First-principles data

* tetragonal titanium gallium carbide Ti₆Ga₂C [#123]: r²SCAN PDOS(E_F) of titanium 3d orbitals per eV per atom of Ti 0.93, PDOS(E_F) of gallium 4s orbitals per eV per atom of Ga 0.009, PDOS(E_F) of gallium 4p orbitals per eV per atom of Ga 0.18, PDOS(E_F) of carbon 2p orbitals per eV per atom of C 0.077
* Zr3Mn2 [C2/c]: r²SCAN PDOS(E_F) of zirconium 4d orbitals per eV per atom of Zr 1.03, PDOS(E_F) of manganese 3d orbitals per eV per atom of Mn 0.51
* TlEuS2 [R-3m]: r2SCAN+rVV10 PDOS(E_F) of thallium 6s orbitals per eV per atom of Tl 0.14, PDOS(E_F) of thallium 6p orbitals per eV per atom of Tl 0.031, PDOS(E_F) of europium 5d orbitals per eV per atom of Eu 0.070, PDOS(E_F) of europium 4f orbitals per eV per atom of Eu 1.60, PDOS(E_F) of sulfur 3p orbitals per eV per atom of S 0.37
* tetragonal Mg₆InSn intermetallic [#123]: r²SCAN PDOS(E_F) of indium 5s orbitals per eV per atom of In 0.054, PDOS(E_F) of indium 5p orbitals per eV per atom of In 0.72, PDOS(E_F) of tin 5s orbitals per eV per atom of Sn 0.041, PDOS(E_F) of tin 5p orbitals per eV per atom of Sn 0.44